- Zn₈Cu₄Sc (I4/mmm), Hᵢ: r2SCAN binding energy for single-H insertion -0.41 eV, partial atomic volume of a single added H atom 2.8 Å^3, change in total cell magnetisation on addition of one hydrogen atom 0.00 μB
- CoPaAs (P3m1), Hᵢ: r2SCAN binding energy for single-H insertion 0.86 eV, partial atomic volume of a single added H atom 2.3 Å^3, change in total cell magnetisation on addition of one hydrogen atom 1.33 μB
- Mo₃Si₄ (I4/mmm), Hᵢ: r2SCAN binding energy for single-H insertion -0.40 eV, partial atomic volume of a single added H atom 3.0 Å^3, change in total cell magnetisation on addition of one hydrogen atom 0.00 μB
- ZnCu₆Ge (P-6m2), Hᵢ: r2SCAN binding energy for single-H insertion -0.60 eV, partial atomic volume of a single added H atom 3.2 Å^3, change in total cell magnetisation on addition of one hydrogen atom 0.00 μB
- ZrTiN (Pmmn), interstitial H: r2SCAN binding energy for single-H insertion 0.87 eV, partial atomic volume of a single added H atom 0.8 Å^3, change in total cell magnetisation on addition of one hydrogen atom 0.00 μB
- HfNb5C4 (C2/m), interstitial H: r2SCAN binding energy for single-H insertion 0.80 eV, partial atomic volume of a single added H atom 0.2 Å^3, change in total cell magnetisation on addition of one hydrogen atom 0.00 μB
- SrLaNi8B2 (P6/mmm), interstitial H: r2SCAN binding energy for single-H insertion 0.35 eV, partial atomic volume of a single added H atom 3.2 Å^3, change in total cell magnetisation on addition of one hydrogen atom 0.00 μB
- ZrYN₂ (R-3m), Hᵢ: r2SCAN binding energy for single-H insertion -0.94 eV, partial atomic volume of a single added H atom 3.3 Å^3, change in total cell magnetisation on addition of one hydrogen atom 0.00 μB
- Zr₄C₃N (R-3m), Hᵢ: r2SCAN binding energy for single-H insertion -0.99 eV, partial atomic volume of a single added H atom 2.3 Å^3, change in total cell magnetisation on addition of one hydrogen atom 0.00 μB
- Ga₂MoTi₃ (Cmmm), Hᵢ: r2SCAN binding energy for single-H insertion 0.39 eV, partial atomic volume of a single added H atom 2.4 Å^3, change in total cell magnetisation on addition of one hydrogen atom 0.00 μB
- Zr₅N₂ (C2/c), Hᵢ: r2SCAN binding energy for single-H insertion 0.82 eV, partial atomic volume of a single added H atom 1.0 Å^3, change in total cell magnetisation on addition of one hydrogen atom 0.00 μB
- Ga₃Ni₂Ge (R3m), Hᵢ: r2SCAN binding energy for single-H insertion -0.72 eV, partial atomic volume of a single added H atom 3.1 Å^3, change in total cell magnetisation on addition of one hydrogen atom 0.00 μB
- Lu2PtSi2 (C2/m), interstitial H: r2SCAN binding energy for single-H insertion 0.67 eV, partial atomic volume of a single added H atom 0.0 Å^3, change in total cell magnetisation on addition of one hydrogen atom -0.80 μB
- PbPdLa (P-62m), Hᵢ: r2SCAN binding energy for single-H insertion 0.43 eV, partial atomic volume of a single added H atom 3.0 Å^3, change in total cell magnetisation on addition of one hydrogen atom 0.00 μB
- GaIr₅Mg₂B₂ (P4/mbm), Hᵢ: r2SCAN binding energy for single-H insertion -0.18 eV, partial atomic volume of a single added H atom 2.9 Å^3, change in total cell magnetisation on addition of one hydrogen atom 0.00 μB
- θ-Al₂Cu (I4/mcm), Hᵢ: r2SCAN binding energy for single-H insertion -0.34 eV, partial atomic volume of a single added H atom 6.2 Å^3, change in total cell magnetisation on addition of one hydrogen atom 0.00 μB